Calculated properties

At the PBEsol+DMFT level, VSiO2 in R-3m shows a max. long-lived d moment (PM state) of 0.809 μ_B, a max. d-shell μ_inst of 1.888 μ_B and a mass enhancement m*/m of 2.006.
According to LDA, Ba₆SnO₈ in Fm3̄m (cell parameters taken from Sr₆SnO₈) has a theoretical E_g^dir of 1.248 eV.
According to optB88-vdW, CCl₃F₃Si in C2/m (at 6 gigapascals) has a softest optical mode frequency at q = 0 (negative if unstable) of 22.10 cm-1.
According to MACE-MPA-0 (machine-learned potential), Co₂PtAl₃ in Cmmm (remark: doubtful: it relaxed to a cell whose proportions differ from the given one's by over 8%) has an incompressibility of 193 GPa.